crystal, case, theory, remark, result
α-gallium mononitride, "N vacancy defect adjacent to In at the Ga position, net spin 0 μB at charge +3 and 1 μB at charge +2", HISS, such values missed their lab check, free-to-bound emission linewidth at 0 K (electron capture in charge state +3) 0.40 eV
gaseous TaCl(NH2), name: amidochlorotantalum, ωB97X-D3(BJ), a ground state's spin is unsure, distance between Ta and Cl 2.285 angstrom; distance between Ta and N 1.945 angstrom; angle Cl-Ta-N 147 deg